Simulation summary

| Compound | Symmetry | lab value | Method | Remark | Heat of formation [eV per atom] |
|---|---|---|---|---|---|
| Rh4MnZr5 | P4/mmm, No. 123 | - | PBEsol | - | -0.64 |
| Pd5NiC2 | C2, No. 5 | - | BLYP | doubtful: it includes the strain energy of another functional's geometry | 0.21 |
| CrN (chromium(III) nitride) | P6_3mc, No. 186 | CrN (Fm-3m): formation enthalpy = -117.88 kJ/mol (298 K) | TPSS | doubtful: it includes the strain energy of another functional's geometry | -0.52 |
| Al6As3Sb2Bi | C2/m, No. 12 | - | SevenNet-0 (machine-learned potential) | - | -0.09 |
| PdOF3 | C2/m, No. 12 | - | MS1 | doubtful: it includes the strain energy of another functional's geometry | -0.76 |
| Zr2MoAg | P4/mmm | - | MACE-MPA-0 (machine-learned potential) | - | -0.09 |
| PdCaSi | P2_1/c, No. 14 | - | PBEsol | - | -0.82 |
| Sn2CoCu4S7 | C2, No. 5 | - | HSE06 | not the ground state | -0.53 |
| CaCdZn2O4 | P3m1 | - | PBEsol | - | -1.66 |
| Zn3BeTe3S | R3m, No. 160 | - | PBEsol | - | -0.46 |
| Mg2La2Sb2O | I4/mmm | - | MACE-MPA-0 (machine-learned potential) | - | -1.42 |
| PdNSe2F6 | Cmmm, No. 65 | - | rev-vdW-DF2 | - | -0.86 |
| HgBeGe2P4 | Aem2, No. 39 | - | r2SCAN | - | -0.10 |
| NiCu3 | P6_3/mmc, No. 194 | - | RPA@r2SCAN | - | 0.03 |
| CaTiN2 | I41/amd | - | LDA | doubtful: it includes the strain energy of another functional's geometry | -1.86 |
| CuTe (cupric telluride) | P4_2/mnm, No. 136 | CuTe (Pmmn): formation enthalpy = -0.13 eV/atom (298 K) | rMS-RPBEl | doubtful: it includes the strain energy of another functional's geometry | 0.01 |